DFT results

Ti4ReOs3 in Im-3m was studied in r²SCAN, where its mass density equals 13.41 g/cm^3, its energy above the convex hull of competing phases equals 6 meV atom⁻¹, its cohesive energy equals 7.00 eV/atom and its density of states at the Fermi level equals 0.44 per eV per atom.